Task: estimate the r2SCAN+rVV10 result for antipolar orthorhombic (Pbca) HfO2 doped with 6.25 cat.% La, charge-compensated by oxygen vacancies on 1.56% of the O sites (clamped to the polar phase's (111) plane at +2% biaxial strain, in its own lowest orientation, one quasi-random Hf30La2O63 cell).
Answer: effective coordination number around La 7.2, average bond length of La 2.433 angstrom, effective coordination number around Hf 6.6, average bond length of Hf 2.139 angstrom, effective coordination number around O 3.3 and average bond length of O 2.145 angstrom